| crystal | theory | remark | Re–S bond length to the nearest neighbor (q = 0) [angstrom] | Bader charge of the Re atom in charge state 0 [e] |
|---|---|---|---|---|
| Mo-substitutional Re in freestanding ML 2H-MoS₂ | HSE06 | r2SCAN+rVV10 and HSE06 give different structures; such sites, shapes and spins missed their lab check | 2.35 | 1.05 |